Simulation summary

formula & space group & system & theory & result \\
\hline
Al5Sc2Si & P4/mmm & (001)-oriented surface & DFT-PBEsol & surface energy 1.18 J/m2 \\
Hf4N2O5 & I4cm & temperature: 300 & DFT-r2SCAN & lattice thermal conductivity along c at 300 K by the Boltzmann equation in r2SCAN 6.97 W/(m K) \\